Q: What does r2SCAN+rVV10 give for In2TeO6 (space group P321)?
A: The calculated density is 6.82 g/cc, the formation energy ΔE_cp relative to the most competing phases is -91 meV per atom and the atomisation energy per atom is 4.42 eV atom⁻¹.

Task: estimate the hybrid DFT (HSE06) result for Sr7CoTi6Ir2O24 (space group P1).
Answer: calculated density 6.04 g/cc and formation energy ΔE_cp relative to the most competing phases 44 meV per atom

Task: estimate the DFT (r2SCAN) result for RbU3O9 (space group P6/mmm).
Answer: calculated density 6.75 g/cc, formation energy ΔE_cp relative to the most competing phases 27 meV per atom, atomisation energy per atom 6.51 eV atom⁻¹ and electronic density of states at the Fermi level N(E_F) 0.95 per eV per atom

When SrCu2O2 (I41/amd) is measured, the density is 5.51 g/cm³ (single crystal, direct density measurement).
Task: estimate the DFT (r2SCAN) result for SrCu2O2 (space group I41/amd).
Answer: calculated density 5.61 g/cc, formation energy ΔE_cp relative to the most competing phases 28 meV per atom and atomisation energy per atom 4.57 eV atom⁻¹

Q: What does DFT (r2SCAN) give for Mn3Pd5Sn2 (space group R-3m)?
A: The calculated density is 9.66 g/cc, the formation energy ΔE_cp relative to the most competing phases is 17 meV per atom, the atomisation energy per atom is 4.19 eV atom⁻¹ and the electronic density of states at the Fermi level N(E_F) is 0.41 per eV per atom.

Q: What does DFT (r2SCAN) give for Cd7Pb2 (space group R-3m)?
A: The calculated density is 8.90 g/cc, the formation energy ΔE_cp relative to the most competing phases is 44 meV per atom, the atomisation energy per atom is 1.41 eV atom⁻¹ and the electronic density of states at the Fermi level N(E_F) is 0.26 per eV per atom.

Q: What does r2SCAN+rVV10 give for Mg3Cd2In6 (space group P-1)?
A: The calculated density is 6.40 g/cc, the formation energy ΔE_cp relative to the most competing phases is 35 meV per atom, the atomisation energy per atom is 2.23 eV atom⁻¹ and the electronic density of states at the Fermi level N(E_F) is 0.36 per eV per atom.

In the lab, PdSb (P63/mmc) shows a density of 9.41 g/cm³ (sudburyite, calculated from X-ray cell).
Q: What does DFT (r2SCAN) give for sudburyite (PdSb)?
A: The calculated density is 9.19 g/cc, the formation energy ΔE_cp relative to the most competing phases is -33 meV per atom, the atomisation energy per atom is 3.75 eV atom⁻¹ and the electronic density of states at the Fermi level N(E_F) is 0.41 per eV per atom.

Task: estimate the r2SCAN+rVV10 result for ordered Mg0.2Zn0.8Se (space group I-4).
Answer: calculated density 4.89 g/cc, formation energy ΔE_cp relative to the most competing phases 13 meV per atom and atomisation energy per atom 3.15 eV atom⁻¹

Task: estimate the DFT (r2SCAN) result for TaCo2Al5 (space group I4/mmm).
Answer: calculated density 6.68 g/cc, formation energy ΔE_cp relative to the most competing phases 25 meV per atom, atomisation energy per atom 4.85 eV atom⁻¹ and electronic density of states at the Fermi level N(E_F) 0.14 per eV per atom

Q: What does DFT (r2SCAN) give for Ti4InN (space group Cmcm)?
A: The calculated density is 5.81 g/cc, the formation energy ΔE_cp relative to the most competing phases is 66 meV per atom, the atomisation energy per atom is 5.12 eV atom⁻¹ and the electronic density of states at the Fermi level N(E_F) is 0.60 per eV per atom.

Q: What does r2SCAN+rVV10 give for Sc2TeS2 (space group Immm)?
A: The calculated density is 3.77 g/cc, the formation energy ΔE_cp relative to the most competing phases is 25 meV per atom and the atomisation energy per atom is 5.35 eV atom⁻¹.

Task: estimate the r2SCAN+rVV10 result for FeTh3Br3 (space group P21/m).
Answer: calculated density 7.92 g/cc and atomisation energy per atom 5.10 eV atom⁻¹

Q: What does r2SCAN+rVV10 give for Cd12Zn3SiSe16 (space group I-43m)?
A: The calculated density is 5.40 g/cc, the formation energy ΔE_cp relative to the most competing phases is 72 meV per atom and the atomisation energy per atom is 2.81 eV atom⁻¹.

Q: What does DFT (PBEsol) give for Hf12ZrN7 (space group R-3)?
A: The calculated density is 13.05 g/cc, the formation energy ΔE_cp relative to the most competing phases is 72 meV per atom and the electronic density of states at the Fermi level N(E_F) is 0.59 per eV per atom.

Task: estimate the r2SCAN+rVV10 result for RbNa5As2 (space group P3m1).
Answer: calculated density 2.59 g/cc, formation energy ΔE_cp relative to the most competing phases 31 meV per atom and atomisation energy per atom 2.07 eV atom⁻¹

Task: estimate the DFT (r2SCAN) result for GdSb2O4I (space group P21/c).
Answer: calculated density 6.44 g/cc, formation energy ΔE_cp relative to the most competing phases -20 meV per atom and atomisation energy per atom 4.77 eV atom⁻¹

Task: estimate the r2SCAN+rVV10 result for HfPd5 (space group Cmmm).
Answer: calculated density 12.81 g/cc, formation energy ΔE_cp relative to the most competing phases -15 meV per atom, atomisation energy per atom 5.47 eV atom⁻¹ and electronic density of states at the Fermi level N(E_F) 0.30 per eV per atom

Q: What does DFT (r2SCAN) give for YAlN2 (space group Pna21)?
A: The calculated density is 4.36 g/cc, the formation energy ΔE_cp relative to the most competing phases is 183 meV per atom and the atomisation energy per atom is 5.93 eV atom⁻¹.

Q: What does DFT (r2SCAN) give for LiHfAl6 (space group Fm-3m)?
A: The calculated density is 4.39 g/cc, the formation energy ΔE_cp relative to the most competing phases is 19 meV per atom, the atomisation energy per atom is 3.94 eV atom⁻¹ and the electronic density of states at the Fermi level N(E_F) is 0.26 per eV per atom.

Q: What does vdW-DF3-opt2 give for La2PoI2 (space group P-3m1)?
A: The calculated density is 6.30 g/cc, the formation energy ΔE_cp relative to the most competing phases is 32 meV per atom and the electronic density of states at the Fermi level N(E_F) is 0.59 per eV per atom.

In the lab, AgInSe2 (I-42d) shows a density of 5.81 g/cm³ (chalcopyrite, X-ray) and a cohesive energy of 3.122 eV per atom (mass spectrometry).
Q: What does r2SCAN+rVV10 give for chalcopyrite AgInSe2 (space group I-42d)?
A: The calculated density is 5.71 g/cc, the formation energy ΔE_cp relative to the most competing phases is -19 meV per atom and the atomisation energy per atom is 3.29 eV atom⁻¹.

Q: What does DFT (r2SCAN) give for BaTiF6 (space group R-3m)?
A: The calculated density is 4.34 g/cc, the formation energy ΔE_cp relative to the most competing phases is -96 meV per atom and the atomisation energy per atom is 5.47 eV atom⁻¹.

Q: What does r2SCAN+U give for Sr16Mn8O29 (space group P1)?
A: The calculated density is 5.23 g/cc and the formation energy ΔE_cp relative to the most competing phases is 0 meV per atom.

Q: What does DFT (r2SCAN) give for V6C5 (space group P3112)?
A: The calculated density is 5.69 g/cc, the formation energy ΔE_cp relative to the most competing phases is -25 meV per atom, the atomisation energy per atom is 6.67 eV atom⁻¹ and the electronic density of states at the Fermi level N(E_F) is 0.51 per eV per atom.

Task: estimate the r2SCAN+rVV10 result for Ag2InTe3 (space group Imm2).
Answer: calculated density 6.11 g/cc, formation energy ΔE_cp relative to the most competing phases 56 meV per atom, atomisation energy per atom 2.93 eV atom⁻¹ and electronic density of states at the Fermi level N(E_F) 0.50 per eV per atom

Task: estimate the HSEsol result for Cs16Ag7Nd8NiBr48 (space group I4/mmm).
Answer: calculated density 4.60 g/cc and formation energy ΔE_cp relative to the most competing phases 34 meV per atom

Q: What does r2SCAN+rVV10 give for SrLaPd (space group Cmcm)?
A: The calculated density is 5.34 g/cc, the formation energy ΔE_cp relative to the most competing phases is 44 meV per atom, the atomisation energy per atom is 4.04 eV atom⁻¹ and the electronic density of states at the Fermi level N(E_F) is 0.91 per eV per atom.

Q: What does DFT (r2SCAN) give for Ni3Al15Ge4 (space group Im-3m)?
A: The calculated density is 3.94 g/cc, the formation energy ΔE_cp relative to the most competing phases is 15 meV per atom, the atomisation energy per atom is 4.00 eV atom⁻¹ and the electronic density of states at the Fermi level N(E_F) is 0.22 per eV per atom.

Task: estimate the r2SCAN+U result for Ba2MnO3 (space group C2/c).
Answer: calculated density 5.86 g/cc and formation energy ΔE_cp relative to the most competing phases -20 meV per atom

Task: estimate the r2SCAN+U result for Cu4Mo5O17 (space group P-1).
Answer: calculated density 5.26 g/cc and formation energy ΔE_cp relative to the most competing phases 16 meV per atom

Task: estimate the r2SCAN+rVV10 result for Ba2MgZr3O9 (space group P4/mmm).
Answer: calculated density 5.53 g/cc, formation energy ΔE_cp relative to the most competing phases 252 meV per atom and atomisation energy per atom 6.66 eV atom⁻¹